DFT results

Within RPBE//rev-vdW-DF2, the reaction Ru(Me-amd)2(CO)2* → Ru(CH3NC(CH3)NCH2)(Me-amd)(CO)2* + H* on Ru(0001) precovered with 15.7 Zn per nm² (1.59 nm² cell, Me-amd: N,N'-dimethylacetamidinate) (remark: the reactant is unbound in this method, so this means little) is found to have a reaction barrier measured from the adsorbed reactant of 1.44 eV. Within rev-vdW-DF2, MoI4* → MoI3* + I* on Mo(110) already carrying 23.2 × 10¹⁴ B adatoms/cm² (1.12 nm² surface supercell) (remark: this method missed its lab check on clean surfaces' barriers; the saddle is mainly another motion than the bond's breaking) is found to have a reaction barrier measured from the adsorbed reactant of 0.06 eV and an E_TS − E(gas-phase reactant) of -4.23 eV. Within RPBE//rev-vdW-DF2, the reaction H2O* → OH* + H* on Rh(111) precovered with 3.0 CH2CHCH2 per nm² (1.01 nm² cell) is found to have a reaction barrier measured from the adsorbed reactant of 1.10 eV, a reverse activation barrier from the separately adsorbed products of 0.69 eV and an E_TS − E(gas-phase reactant) of 1.14 eV. the dissociation of adsorbed Ir(C2H4) into adsorbed Ir and adsorbed C2H4 on the Ir(111) surface at an initial nitrogen coverage of 5.8 atoms/nm² (1.03 nm² surface supercell) was studied in optB88-vdW//rev-vdW-DF2 (remark: the same calculation in rev-vdW-DF2 missed its lab check on clean surfaces' barriers; the surface itself rearranges; only an estimate, as no saddle converged), where its reaction barrier measured from the adsorbed reactant equals 1.94 eV and its reverse activation barrier from the separately adsorbed products equals 1.39 eV. deligation of acetylacetonate, Al(acac)I2* → AlI2* + acac*, on Al-terminated Ni2Al3(10-11) (acac: acetylacetonate) was studied in r²SCAN+rVV10//rev-vdW-DF2 (remark: the same calculation in rev-vdW-DF2 missed its lab check; DFT didn't follow the whole path), where its reaction barrier measured from the adsorbed reactant equals 0.85 eV and its E_TS − E(gas-phase reactant) equals -2.25 eV. Within rev-vdW-DF2, the reaction AlH3(N(CH3)3)* → AlH3* + N(CH3)3* on Al-terminated RuAl(100) precovered with 22.3 Ru per nm² (1.07 nm² cell) (remark: this method missed its lab check on clean surfaces' barriers; a bond is so stretched that an adsorbate may be little more than its pieces; the program warned about an electronic state; a pose with a barely broken bond is lower; an adsorbed state may be short-lived; it may split as it lands; the layer has a lower arrangement that the search missed; the layer is metastable) is found to have a reaction barrier measured from the adsorbed reactant of 1.71 eV. the reaction SiI2CH2CHCH2* → SiICH2CHCH2* + I* on Co/Si-terminated CoSi2(110) was studied in r²SCAN+rVV10//rev-vdW-DF2 (remark: the same calculation in rev-vdW-DF2 missed its lab check), where its reaction barrier measured from the adsorbed reactant equals 0.09 eV. Within rev-vdW-DF2, bromine loss from adsorbed CH3Br (CH3Br* → CH3* + Br*) on the Mo/Si-terminated (110) slab of tetragonal MoSi2 (remark: this method missed its lab check) is found to have a reaction barrier measured from the adsorbed reactant of 0.78 eV and an E_TS − E(gas-phase reactant) of -0.07 eV.